## PtSeTe (space group C2/m, no. 12), neutral H interstitial, 36-site supercell
DFT (PBEsol) results
DOS within ~0.4 eV of E_F: 0.354 states/eV per atom

## IrRaNaH6 (space group F-43m, no. 216), neutral O interstitial, 36-site supercell
r2SCAN meta-GGA results
total spin moment m_s of the cell: 2 μ_B
highest spin moment of any atom: 1.382 μ_B

## Co3Rh3MoTa (space group P-6m2, no. 187)
r2SCAN meta-GGA results
DOS within ~0.4 eV of E_F: 0.686 states/eV per atom
spin polarization near the Fermi level: -26.40 %
highest spin moment of any atom: 1.360 μ_B

## V3Mo2Rh (space group P4/mmm)
DFT (PBEsol) results
enthalpy of formation: -0.20 eV/atom

## Al4Pt2TaTi (space group Pmm2, no. 25)
r2SCAN meta-GGA results
DOS within ~0.4 eV of E_F: 0.590 states/eV per atom

## BiLaLi2Se4 (space group P2/m, no. 10), Se-site Cl (next to 2 Bi, 1 La and 3 Li), 1 out of 16
DFT (PBEsol) results
remark: doubtful
substitution energy: -0.23 eV

## TiSr2O3F2 (space group P4/nmm, no. 129)
DFT (PBEsol) results
bulk modulus: 97 GPa

## merenskyite (PdTe2), Pd-site Fe, 1 out of 9
HSE06 hybrid DFT results
DOS within ~0.4 eV of E_F: 0.332 states/eV per atom

## ordered In0.2Ga0.8As0.2Sb0.8 (space group Imm2, no. 44), (100) face, 4.3 Å thick film
r2SCAN meta-GGA results
valence band maximum below the vacuum level: 5.12 eV

## CdFrP (space group P4/nmm, no. 129)
r2SCAN meta-GGA results
reciprocal of the direction-averaged inverse hole effective mass: 0.568 m₀

## MgZn2S3 (space group Cmc21), (100) surface, 17.4 Å film
HSE06 hybrid DFT results
average distance from each atom to its closest neighbor: 2.335 Å
z_max − z_min of the slab's atomic positions: 15.89 Å
shortest interatomic distance: 2.247 Å

## InAgLi2Cl6 (space group R3, no. 146), neutral Li vacancy defect (site 1 of 2), 30-site supercell
r²SCAN+rVV10 results
total spin moment m_s of the cell: 0.967 μ_B
highest spin moment of any atom: 0.268 μ_B

## Nb4Sr3O12 (space group Im-3, no. 204), neutral Nb vacancy defect, 38 atoms per supercell, pure elements as reference
HSE06 hybrid DFT results
remark: doubtful: it includes the strain energy of another functional's geometry
formation energy: 7.17 eV

## Zn3Cu2Hf3 (space group P-62m, no. 189)
DFT (PBEsol) results
DOS within ~0.4 eV of E_F: 0.794 states/eV per atom

## ordered In0.6Ga0.4P (space group I-4m2, no. 119), (100) face, 8.0 Å thick film
LAK results
CBM depth below vacuum: 3.84 eV

## TiNb5C6 (space group C2/m, no. 12), (010) face, 9.4 Å thick film
DFT (PBEsol) results
E_surf: 3.50 J m⁻²

## KLiPdCl6 (space group P312), (11-20) surface, 6.3 Å film
HISS results
computed E_g (direct): 3.626 eV

## ordered Cd0.6Zn0.4S0.4Te0.6 (space group R3m, no. 160)
r2SCAN meta-GGA results
enthalpy of formation: -0.61 eV/atom

## rock-salt PbTe, Pb-site Rh, 1 out of 16
DFT (PBEsol) results
remark: doubtful
total spin moment m_s of the cell: 0.248 μ_B
highest spin moment of any atom: 0.081 μ_B

## CoIrLaP2 (space group I-4m2, no. 119), neutral Ir antisite on the La site, 25-site supercell
r²SCAN+SOC results
DOS within ~0.4 eV of E_F: 0.539 states/eV per atom

## Al4ScY3 (space group P4/mmm, no. 123), (110) face, 12.4 Å thick film
AM05 results
DOS within ~0.2 eV of E_F: 0.555 states/eV per atom

## Ag4BaSb2 (space group P4_2/mnm, no. 136)
r²SCAN+SOC results
remark: doubtful: it includes the strain energy of another functional's geometry
enthalpy of formation: -0.37 eV/atom

## Sn3S4Se2 (space group C2/m, no. 12), 2D sheet, 2-layer-thick film
HSE06@PBE results
CBM depth below vacuum: 4.99 eV

## ordered VSnS0.5Se3.5 (space group Cm, no. 8)
HSE06+D3(BJ) results
remark: doubtful: the cell isn't fully relaxed
DOS within ~0.4 eV of E_F: 0.357 states/eV per atom
spin polarization near the Fermi level: 38.20 %
highest spin moment of any atom: 1.775 μ_B